| crystal | case | method | remark | decadic logarithm of the complexation constant at 25 °C |
|---|---|---|---|---|
| the aqueous equilibrium [In(C2H8N2)2(H2O)2]³⁺ + C2H8N2 ⇌ [In(C2H8N2)3]³⁺ + 2 H2O | ligand, in any protonation state: ethylenediamine | PBE0-D3(BJ)/SMD//B3LYP-D4 with 12 explicit outer waters | the same calculation in ωB97M-V/SMD missed its lab check; the method's mean absolute error on like measurements is 3.3 log units; a structure keeps a stray imaginary mode | 7.3 |
| formation of [Fe(C2H3N3)2(H2O)4]²⁺ from [Fe(C2H3N3)(H2O)5]²⁺ and C2H3N3 in aqueous solution with release of H2O | ligand, in any protonation state: 1,2,4-triazole | LC-ωPBE-D3(BJ)/SMD//B3LYP-D4 with no outer waters | the same calculation in ωB97M-V/SMD missed its lab check; the method's mean absolute error on like measurements is 10.4 log units | -1.7 |